First-principles data

TiS (P-6m2), C substituting for S, 1 in 27 by r2SCAN+SOC => average DOS within approximately ±0.4 eV of the Fermi level 0.402 states/eV per atom
intermetallic TaPtAl (F-43m) by DFT (PBEsol) => CBM effective mass 0.14 m_0